Simulation summary

[ωB97M-V/SMD//B3LYP-D4] aqueous-phase scission of the Si-N linkage of the cluster SiH(OH)2-NHSiH3 (model for Si3N4) by HO2⁻, keeping the anion's O-O bond unbroken, plus 3 explicit H2O, etchant conc. 1 M, proceeding associatively (remark: this method missed its lab check): product complex (PC) electronic energy relative to infinitely separated reactants = -83.8 kJ/mol
[ωB97M-V/SMD//B3LYP-D4] H3PO4-mediated aqueous cleavage of the Hf-O bond, doped/mixed HfO2 cluster model Hf(OH)3-OY(OH)2(H2O), with 3 extra explicit water molecules and 1 M etchant, route where the new group first attaches to the metal (remark: this method missed its lab check; includes the metal's uptake of water; the metal may hold too few waters; forms with a further bridge, which can be much lower, were left out): product complex (PC) electronic energy relative to infinitely separated reactants = -244.9 kJ/mol
[ωB97M-V/SMD//B3LYP-D4] OH⁻ attack on the SiH(OH)-SiH2 Si-Si bond of the ring SiH(OH)(SiH2)5 in water (cluster model of amorphous Si), plus 3 explicit H2O, etchant conc. 1 M, proceeding associatively (remark: this method missed its lab check): product complex (PC) electronic energy relative to infinitely separated reactants = -165.5 kJ/mol
[ωB97M-V/SMD//B3LYP-D4] aqueous cleavage of the Si-Si bond of SiH3-SiH3 (a cluster model of silicon) by F⁻, plus 4 explicit H2O, etchant conc. 1 M, proceeding associatively (remark: this method missed its lab check): product complex (PC) electronic energy relative to infinitely separated reactants = -95.3 kJ/mol
[ωB97M-V/SMD//B3LYP-D4] Ga-P bond breaking by acid hydrolysis (H3O⁺, aqueous) in the Ga(OH)2(H2O)-PH2 cluster model of GaP, microsolvated with 1 extra H2O, 1 mol·L⁻¹ etchant, hydrolysis mechanism (remark: this method missed its lab check; includes the metal's uptake of water; the metal may hold too few waters; with so few waters the separated reactants lie too high, so the etchant seems too reactive): product complex (PC) electronic energy relative to infinitely separated reactants = -71.8 kJ/mol
[ωB97M-V/SMD//B3LYP-D4] cleavage of the Si–O bond in Si(CH3)F2-OSiH3, a molecular model of low-k organosilicate glass, by aqueous HF, plus 3 explicit H2O, etchant conc. 1 M, proceeding associatively (remark: this method missed its lab check): product complex (PC) electronic energy relative to infinitely separated reactants = -21.2 kJ/mol
[ωB97M-V/SMD//B3LYP-D4] H3PO4-induced Si–O bond rupture in aqueous solution for the borosilicate glass model SiF3-OB(OH)2, plus 3 explicit H2O, etchant conc. 1 M, proceeding associatively (remark: this method missed its lab check): product complex (PC) electronic energy relative to infinitely separated reactants = -60.1 kJ/mol
[ωB97M-V/SMD//B3LYP-D4] Mo-O bond breaking by HF2⁻(aq) in MoO3 modeled as a MoO2(OH)-OMoO2OH cluster, 1 further explicit water, [etchant] = 1 M, path with the metal binding the incoming group first (remark: this method missed its lab check; includes the metal's uptake of water; the metal may hold too few waters; with so few waters the separated reactants lie too high, so the etchant seems too reactive; forms with a further bridge, which can be much lower, were left out): product complex (PC) electronic energy relative to infinitely separated reactants = -118.7 kJ/mol
[ωB97M-V/SMD//B3LYP-D4] Mo-O bond breaking by H2PO4⁻(aq) in MoO3 modeled as a MoO2(OH)-OMoO2OH cluster, with 3 extra explicit water molecules and 1 M etchant, route where the new group first attaches to the metal (remark: this method missed its lab check; includes the metal's uptake of water; the metal may hold too few waters; forms with a further bridge, which can be much lower, were left out): product complex (PC) electronic energy relative to infinitely separated reactants = -108.7 kJ/mol
[ωB97M-V/SMD//B3LYP-D4] aqueous cleavage of the Si-B bond of SiF3-BH3⁻ (a cluster model of boron-doped silicon) by HF, plus 3 explicit H2O, etchant conc. 1 M, proceeding associatively (remark: this method missed its lab check): product complex (PC) electronic energy relative to infinitely separated reactants = -98.8 kJ/mol
[ωB97M-V/SMD//B3LYP-D4] rupture of the silicon–carbon bond of the low-k organosilicate model compound Si(OH)2F-CH3 by the NH2O⁻ anion in an aqueous medium, plus 3 explicit H2O, etchant conc. 1 M, proceeding associatively (remark: this method missed its lab check): product complex (PC) electronic energy relative to infinitely separated reactants = -176.5 kJ/mol
[ωB97M-V/SMD//B3LYP-D4] aqueous cleavage of the Si-N bond of SiCl(OH)2-NHSiH3 (a cluster model of nitride with leftover Cl) by H2PO4⁻, plus 3 explicit H2O, etchant conc. 1 M, proceeding associatively (remark: this method missed its lab check): product complex (PC) electronic energy relative to infinitely separated reactants = -82.2 kJ/mol